Calculated properties

Within r2SCAN ΔSCF on r2SCAN+rVV10 geometries, a C atom (in CH2O; bonded to 2 H and O, and to O of the surface) of reacted HCHO (turned into CH3O2 (with OH from the slab, on Si)) on SiO₂(101) (α-cristobalite, single SiOH: 4.9 nm⁻²) (adsorption density 0.61 nm⁻²) (remark: its lab check passed, but had no case like this; other products may be lower) is found to have a core-level C 1s binding energy (from the vacuum level of the adsorbate-free surface, calibrated to one measured line) of 293.97 eV.
Within r2SCAN ΔSCF on r2SCAN+rVV10 geometries, a C atom (in C3H7Cl2Si; bonded to 3 H and C) of reacted Si(nPr)Cl3 (split into C3H7Cl2Si (on O) and Cl (on Hf)) on amorphous HfO₂ with 6.7 OH groups/nm² (adsorption density 0.84 nm⁻²) (remark: its lab check passed, but had no case like this; one small patch, and a learned potential made the glass; other products may be lower) is found to have a core-level C 1s binding energy (from the vacuum level of the adsorbate-free surface, calibrated to one measured line) of 289.48 eV.